First-principles data

With LDA, we obtain for monoclinic Bi₂Sb₂S₂TeSe₃ (#8) (remark: doubtful: it includes the strain energy of another functional's geometry) an energy of mixing ΔE_mix (reference states: BiSbSTe₂ and BiSbSSe₂, both in space group Cm) of 19.24 meV atom⁻¹.